Calculated properties

[hybrid DFT (HSE06)] cubic LiAc₂FeO₆ [Fm3̄m]: calculated band gap = 2.6 eV
[DFT (r2SCAN)] tetragonal NdFe₄Al₈ [I4/mmm]: shear modulus = 84.0 GPa, Young's modulus = 201 GPa, Poisson ratio = 0.19, density = 4.99 g/cm³, hydrostatic bulk modulus = 109 GPa, universal anisotropy index = 0.29
[r²SCAN+rVV10] rhombohedral Rb₃KCdCl₆ [R3̄c]: electron mass (in the ab plane) = 0.54 m_e, electron mass (along c) = 0.51 m_e
[r²SCAN+U] monoclinic FeSnF₄ [P2₁/c]: electrons per atom (filled shells, Fe 3d) = 6.1, band centre from the valence band top (filled shells, Fe 3d) = -3.37 eV, electrons per atom (filled shells, Sn 5s) = 1.9, band centre from the valence band top (filled shells, Sn 5s) = -4.35 eV, electrons per atom (filled shells, Sn 5p) = 0.7, band centre from the valence band top (filled shells, Sn 5p) = -5.86 eV